First-principles data

We ran r2SCAN on BAlN2 (P-4m2) (-1.5% biaxial strain in the (001) plane, other dimensions held) (remark: doubtful) and found that its directionally averaged hole effective mass (harmonic mean) is 0.720 m_0.
When Pt$_{2}$TiHfS$_{8}$ (C2/m) is calculated with TASK, the directionally averaged hole effective mass (harmonic mean) is 0.631 m_0.
When NbTaLi$_{2}$O$_{6}$ (Amm2) is calculated with PBE, the directionally averaged hole effective mass (harmonic mean) is 3.222 m_0.
We ran PBE on Zn$_{3}$MgHg$_{2}$Se$_{6}$ (Cm) and found that its directionally averaged hole effective mass (harmonic mean) is 0.166 m_0 and its energy per atom referenced to the P1-ordered phase with 50% unlike pairs is -0.038 meV atom⁻¹.
When aluminum tantalate (AlTaO$_{4}$) (C2/m) (-1.5% [010] uniaxial strain) is calculated with PBEsol, the directionally averaged hole effective mass (harmonic mean) is 2.594 m_0, the energy relative to the unstrained structure is 2.645 meV atom⁻¹ and the stress along the uniaxial loading direction (positive for tension) is -4.559 GPa.
We ran PBEsol on defect chalcopyrite zinc gallium selenide (under biaxial strain of +2% in the (001) plane, other dimensions fixed) and found that its directionally averaged hole effective mass (harmonic mean) is 0.291 m_0, its energy relative to the unstrained structure is 4.661 meV atom⁻¹ and its average in-plane stress (σ$_{xx}$ + σ$_{yy}$)/2 (tensile > 0) is 1.679 GPa.
We ran vdW-DF-cx on AlB3N3P (Pmm2) and found that its directionally averaged hole effective mass (harmonic mean) is 0.475 m_0.
We ran PBE+SOC on Mo$_{4}$Se$_{7}$Te (Pm) and found that its directionally averaged hole effective mass (harmonic mean) is 0.929 m_0.
We ran LDA on AlIn$_{3}$O$_{6}$ (R3) (remark: doubtful) and found that its directionally averaged hole effective mass (harmonic mean) is 2.658 m_0.
When Sn$_{3}$Ge$_{3}$N$_{8}$ (Pm) is calculated with LDA (remark: doubtful), the directionally averaged hole effective mass (harmonic mean) is 2.777 m_0.
When barium monoferrite (Fe$_{2}$BaS$_{4}$) (I4/m) ((001) biaxial strain, ε = +0.8%) is calculated with AM05, the directionally averaged hole effective mass (harmonic mean) is 1.587 m_0 and the maximum local spin moment is 2.685 Bohr magnetons.
When BaTiF6 (P2/m) is calculated with r2SCAN (remark: doubtful), the directionally averaged hole effective mass (harmonic mean) is 0.823 m_0.
When Ge$_{3}$SiO$_{8}$ (Cmmm) is calculated with r2SCAN, the directionally averaged hole effective mass (harmonic mean) is 1.291 m_0.
We ran r2SCAN+rVV10 on Al$_{5}$GaP$_{3}$As$_{3}$ (P3m1) ((0001) biaxial strain, ε = +1%) and found that its directionally averaged hole effective mass (harmonic mean) is 0.304 m_0.
We ran LDA on Mo$_{2}$SSe$_{3}$ (P3m1) (+1.5% [1-100]/[11-20] shear strain) and found that its directionally averaged hole effective mass (harmonic mean) is 0.883 m_0, its energy relative to the unstrained structure is 1.036 meV atom⁻¹ and its tangential stress is 1.156 GPa.
When AlInP$_{2}$ (R3m) ((0001) biaxial strain, ε = -1%) is calculated with PBE, the directionally averaged hole effective mass (harmonic mean) is 0.303 m_0, the energy relative to the unstrained structure is 2.262 meV atom⁻¹ and the average in-plane stress (σ$_{xx}$ + σ$_{yy}$)/2 (tensile > 0) is -1.559 GPa.
When MoWO$_{6}$ (Amm2) (+3% strain along the [010] axis, no transverse cell relaxation) is calculated with LDA (remark: doubtful), the directionally averaged hole effective mass (harmonic mean) is 1.633 m_0.
We ran PBEsol on NbTa$_{3}$O$_{10}$ (Pmm2) (under biaxial strain of +1.5% in the (001) plane, other dimensions fixed) and found that its directionally averaged hole effective mass (harmonic mean) is 1.773 m_0.
We ran MS2 on TiHfPb$_{2}$O$_{6}$ (Pmm2) ((001) biaxial strain, ε = -1.6%) (remark: doubtful) and found that its directionally averaged hole effective mass (harmonic mean) is 0.527 m_0.
We ran PBEsol on ZnMgO$_{2}$ (Cm) ((010) biaxial strain, ε = +1%) (remark: doubtful) and found that its directionally averaged hole effective mass (harmonic mean) is 0.913 m_0.
We ran PBE on ScAlO3 (R3c) and found that its directionally averaged hole effective mass (harmonic mean) is 1.103 m_0.
When MoWTe$_{4}$ (P-6m2) (under biaxial strain of +3% in the (0001) plane, other dimensions fixed) is calculated with rev-vdW-DF2, the directionally averaged hole effective mass (harmonic mean) is 1.174 m_0, the energy relative to the unstrained structure is 21.04 meV atom⁻¹ and the average in-plane stress (σ$_{xx}$ + σ$_{yy}$)/2 (tensile > 0) is 4.217 GPa.
We ran r2SCAN on indium phosphate (InPO$_{4}$) (Cmmm) and found that its directionally averaged hole effective mass (harmonic mean) is 1.535 m_0.
We ran GLLB-SC on tetragonal copper(I) tetraiodomercurate(II) and found that its directionally averaged hole effective mass (harmonic mean) is 0.504 m_0.
We ran PBE on half-Heusler NiHfSi ((001) biaxial strain, ε = -1.5%) and found that its directionally averaged hole effective mass (harmonic mean) is 0.627 m_0, its energy relative to the unstrained structure is 7.348 meV atom⁻¹ and its average in-plane stress (σ$_{xx}$ + σ$_{yy}$)/2 (tensile > 0) is -4.667 GPa.
When Ge$_{2}$BiSb$_{3}$Se$_{8}$ (Cm) is calculated with GLLB-SC, the directionally averaged hole effective mass (harmonic mean) is 0.310 m_0.
When CuAu-ordered Ga$_{2}$AsP (under biaxial strain of -4.5% in the (001) plane, other dimensions fixed) is calculated with r2SCAN+D3(BJ), the directionally averaged hole effective mass (harmonic mean) is 0.202 m_0, the energy relative to the unstrained structure is 58.92 meV atom⁻¹ and the average in-plane stress (σ$_{xx}$ + σ$_{yy}$)/2 (tensile > 0) is -10.83 GPa.
We ran r2SCAN on SnHf$_{3}$O$_{8}$ (P-4m2) (pressure: 4 GPa) and found that its directionally averaged hole effective mass (harmonic mean) is 1.612 m_0.
When ZnHgCdTe$_{3}$ (Imm2) ((001) biaxial strain, ε = -3%) is calculated with r2SCAN, the directionally averaged hole effective mass (harmonic mean) is 0.132 m_0, the energy relative to the unstrained structure is 9.583 meV atom⁻¹ and the average in-plane stress (σ$_{xx}$ + σ$_{yy}$)/2 (tensile > 0) is -1.552 GPa.
When PbRbI$_{2}$Br (Pmmm) is calculated with PBEsol, the directionally averaged hole effective mass (harmonic mean) is 0.384 m_0.
When ZnSiCl$_{6}$ (P-3) is calculated with AM05 (remark: doubtful), the directionally averaged hole effective mass (harmonic mean) is 3.637 m_0.
We ran PBE+D3(BJ) on ZnSn$_{5}$O$_{6}$ (P4mm) and found that its directionally averaged hole effective mass (harmonic mean) is 1.327 m_0.